DFT results

According to Boltzmann equation in r²SCAN, wurtz-stannite MgCu2SiSe4 has a fraction of the phonon thermal conductivity carried by interband tunneling at room temperature (r2SCAN BTE) of 3.63 %, a ratio of maximum to minimum directional lattice thermal conductivity at room temperature from the Boltzmann transport equation with the r2SCAN functional of 1.21, a r2SCAN phonon thermal conductivity κph in the direction of poorest heat conduction at room temperature of 3.08 W m⁻¹ K⁻¹, an average phonon linewidth-to-frequency ratio at room temperature from the Boltzmann transport equation with r2SCAN of 2.35 % and an average κL at room temperature (BTE, r2SCAN) of 3.52 W m⁻¹ K⁻¹.
At the r2SCAN level, MnRhAl2 in P4/mmm shows a magnetization M of 0.65 μB per atom.
According to AMSET without the carriers' screening of phonons (r²SCAN's bands fitted to HSE06's, with spin-orbit coupling), orthorhombic AlNa3P2 in No. 72 has a μh (AMSET, 600 K) of 2 cm2/V·s, a p-type PF_max (AMSET, 600 K) of 7.2 μW/(cm K²), a Seebeck coefficient calculated with AMSET at 600 K and a hole concentration of 10¹⁹ cm⁻³ of 548 μV/K, a figure of merit zT at 600 K and optimal hole doping, using an assumed value of κl of 0.36, a second-best-axis μp at 600 K computed with AMSET of 1 cm2/V·s and an intrinsic hole–polar-phonon scattering rate at 600 K of 561.0 per ps.
At the r²SCAN+rVV10 level, Hf4CN in I41md shows a magnetization M of 0.00 μB per atom.